[LDA] InKS2 in R-3m, no. 166: ΔE_f = -1.1 eV/atom
[PET-OMAD-S (machine-learned potential)] CdCsP in P-6m2, no. 187: ΔE_f = -0.3 eV/atom
[r2SCAN] ordered Mg0.25Zn0.75F2 in Immm, no. 71: ΔE_f = -2.9 eV/atom
[r2SCAN] CoCrFeGe in F-43m, no. 216 (remark: doubtful: the cells may be in different spin or electronic states, so their differences needn't come from the stated change): ΔE_f = 0.1 eV/atom
[rev-vdW-DF2] CrRuTiZr in P4mm, no. 99 (remark: doubtful: it includes the strain energy of another functional's geometry): ΔE_f = -0.2 eV/atom
[PET-OMat-S (machine-learned potential)] VW2 in P-3m1, no. 164: ΔE_f = -0.1 eV/atom
[r2SCAN] Pt3Si2 in P-3m1, no. 164: ΔE_f = -0.5 eV/atom
[HSE06] Cd2Mg5O7 in R3m, no. 160 (remark: doubtful: it includes the strain energy of another functional's geometry): ΔE_f = -2.2 eV/atom
[r2SCAN] GaN5Y4 in Immm, no. 71: ΔE_f = -1.5 eV/atom
[SCAN+rVV10] AgBaS3Y in Cmcm, no. 63 (remark: doubtful: it includes the strain energy of another functional's geometry): ΔE_f = -2.0 eV/atom
[HSE06+D3(BJ)] ZrTi2Se6 in R-3: ΔE_f = -1.4 eV/atom
[r2SCAN+D4] AgBa2I6Tl in R3, no. 146: ΔE_f = -1.6 eV/atom
[HSE06] AlInO6Sc2 in P21/c, no. 14: ΔE_f = -3.0 eV/atom
[LDA] BeSnGe2P4 in I-4 (remark: doubtful: it includes the strain energy of another functional's geometry): ΔE_f = 0.0 eV/atom
[LDA] Sb3Se2 in R-3m, no. 166: ΔE_f = -0.1 eV/atom
[r2SCAN] CN3Zr4 in P2/m, no. 10: ΔE_f = -1.6 eV/atom
[BEEF-vdW] LaPdSi in P-6m2, no. 187: ΔE_f = -0.9 eV/atom
[r2SCAN] Ga2InSn in Fm-3m, no. 225: ΔE_f = 0.2 eV/atom
[r2SCAN+D3(BJ)-ATM] gallium niobate in Pnc2, no. 30: ΔE_f = -2.6 eV/atom
[PBEsol] ScInSe2 in Amm2: ΔE_f = -1.0 eV/atom
[HSE06] O6SiTi2 in C2, no. 5 (remark: doubtful: it includes the strain energy of another functional's geometry): ΔE_f = -3.1 eV/atom
[r2SCAN+rVV10] ordered Sn0.4Si0.1Ge0.5 in Cm, no. 8: ΔE_f = 0.1 eV/atom
[r2SCAN+D3(BJ)] AuClCs2 in R-3m, no. 166 (remark: doubtful: it includes the strain energy of another functional's geometry): ΔE_f = -1.3 eV/atom
[optB88-vdW] AgCuHfMgTe4 in I-4, no. 82: ΔE_f = -0.4 eV/atom
[r2SCAN+rVV10] Ca8CoPt in Fm-3m: ΔE_f = -0.1 eV/atom
[r2SCAN+SOC] N2Sc3 in R-3m, no. 166 (remark: doubtful: it includes the strain energy of another functional's geometry): ΔE_f = -1.7 eV/atom
[r2SCAN] BaPtO3 in Cmcm: ΔE_f = -1.6 eV/atom
[r2SCAN] CuPdScSn in F-43m, no. 216: ΔE_f = -0.6 eV/atom
[BEEF-vdW] Hf2S2Se4Sn in C2, no. 5: ΔE_f = -1.0 eV/atom
[OFR2] Ti2Ni3Pd3 in C222: ΔE_f = -0.5 eV/atom
[PBEsol] AsGa3P2 in Imm2, no. 44: ΔE_f = -0.4 eV/atom
[r2SCAN] Be3Cd2S7Zn2 in R3m, no. 160: ΔE_f = -0.9 eV/atom